First-principles data

According to r2SCAN+rVV10, the band of the Si-O stretch of OH bonded to Si (the lower in wavenumber of 2 such; one mode per cell) at the reacting site after the step O-H* + O-MoOCl3* → (O)2MoOCl2* + HCl (earlier: MoOCl4 binds at O-H and loses Cl as HCl) on amorphous SiO2 with 4.1 OH per nm² (1.5 nm² cell) (remark: not checked against measurements; one small patch, and a learned potential made the glass; the product may have lower forms) has an infrared intensity per cell for polarization perpendicular to the surface of 0.1 km/mol.